Computed values

formula  case  functional  remark  result
AlMe2Cl adsorbed on Si(100)-(2×1), with one Br on each dimer atom  coverage 0.85 per nm², intact  RPBE-D3//r2SCAN+rVV10  not checked against measurements; at best metastable, as a reacted form is lower in r2SCAN+rVV10  binding energy relative to ½ (Me2AlCl)2 in the gas phase (negative = more stable than the free molecule) 0.19 eV
AlCl3/anatase-TiO2(101), clean surface  molecularly adsorbed at 0.86 per nm²  r2SCAN+rVV10  not checked against measurements  ΔE_ads relative to ½ Al2Cl6(g) -2.00 eV
atomic H on the Si-terminated tetragonal MoSi2(112) surface  1.2 hydrogen atoms per square nanometre, energetically most favourable site  RPBE on rescaled rev-vdW-DF2 geometries  the same calculation in rev-vdW-DF2 missed its lab check on pure metals  chemisorption energy of hydrogen (reference: 0.5 H2 gas, exothermic negative) -0.48 eV
atomic N on the ferromagnetic Co(0001) surface  2.1 nitrogen atoms per square nanometre, energetically most favourable site  r2SCAN+rVV10 on rescaled rev-vdW-DF2 geometries  the same calculation in rev-vdW-DF2 missed its lab check on pure metals  energy change on dissociating gaseous NH3 into one N adatom and 3/2 H2(g) (negative if energy is released) 0.85 eV
AlMe3 adsorbed on α-quartz SiO2(10-10) with 7.6 vicinal silanols per nm²  molecularly adsorbed at 0.76 per nm²  RPBE-D3//r2SCAN+rVV10  the same calculation in r2SCAN+rVV10 missed its lab check  binding energy relative to ½ Al2Me6(g) (negative = more stable than the free dimer) -0.44 eV
clean GaAs(111)A-2×2  reaction GaCH3(g) → GaCH3* (adsorption of a growth species), 1.66 nm² cell  RPBE//r2SCAN+rVV10  not checked against measurements  E_ads (negative for exothermic adsorption) 0.28 eV
AlCl3 adsorbed on fluorinated α-Al2O3(0001), with 5.1 terminal F and 5.1 bridging F per nm²  coverage 0.73 per nm², intact  HSE06-D3//r2SCAN+rVV10  not checked against measurements  ΔE_ads relative to ½ Al2Cl6(g) -0.91 eV
AlMe3 adsorbed on Ge(100)-(2×1), with one OH and one H on each dimer, and every OH on the same side of the row  coverage 0.78 per nm², intact  RPBE-D3//r2SCAN+rVV10  not checked against measurements; at best metastable, as a reacted form is lower in r2SCAN+rVV10  binding energy relative to ½ Al2Me6(g) (negative = more stable than the free dimer) -0.83 eV
AlCl3 adsorbed on 4H-SiC(000-1) with monolayer H termination of the top C atoms  molecularly adsorbed at 1.02 per nm²  rev-vdW-DF2//r2SCAN+rVV10  not checked against measurements  ΔE_ads relative to ½ Al2Cl6(g) 0.18 eV
single He atom on a pristine freestanding 1H-WS2 monolayer  -  HSE06-D3(BJ) on r2SCAN+rVV10 geometries  r2SCAN+rVV10 missed its lab check on the few such cases measured  Ead at the equilibrium physisorption distance (negative means bound) -0.015 eV; intrapore well energy relative to the isolated guest 5.87 eV
atomic chlorine on Cu(111)  2.0 chlorine atoms per square nanometre, energetically most favourable site  r2SCAN+rVV10 on rescaled rev-vdW-DF2 geometries  the same calculation in rev-vdW-DF2 missed its lab check on pure metals  adsorption energy (Cl taken from gaseous HCl minus ½ H2, negative if exothermic) -1.34 eV
clean Si(001)-2×1, with its top layer of Ge  reaction GaCH3(g) → GaCH3* (adsorption of a growth species), 2.36 nm² cell  RPBE//r2SCAN+rVV10  not checked against measurements  adsorption energy (negative if bound) -1.29 eV
clean GaN(10-10) surface  reaction GaCl(g) → GaCl* (adsorption of a growth species), A = 1.32 nm² per surface cell  rev-vdW-DF2//r2SCAN+rVV10  not checked against measurements  E_ads (negative for exothermic adsorption) -1.80 eV
AlMe2Cl adsorbed on hydroxylated monoclinic HfO2(-111), with 2.3 terminal OH, 2.3 bridging OH and 2.3 H2O per nm²  coverage 0.76 per nm², intact  ωB97M-V//r2SCAN+rVV10  not checked against measurements; a bond of the surface opens  binding energy relative to ½ (Me2AlCl)2 in the gas phase (negative = more stable than the free molecule) -1.58 eV
one Ar atom on free-standing monolayer h-BN with a four-atom hole (one N and its three neighbours) whose 6 rim atoms each carry one H  -  rev-vdW-DF2 on r2SCAN+rVV10 geometries  r2SCAN+rVV10 missed its lab check on the few such cases measured  Ead at the equilibrium physisorption distance (negative means bound) -0.113 eV
atomic phosphorus on Rh(110)  1.6 phosphorus atoms per square nanometre, energetically most favourable site  r2SCAN+rVV10 on rescaled rev-vdW-DF2 geometries  the same calculation in rev-vdW-DF2 missed its lab check on pure metals  energy change on dissociating gaseous PH3 into one P adatom and 3/2 H2(g) (negative if energy is released) -2.79 eV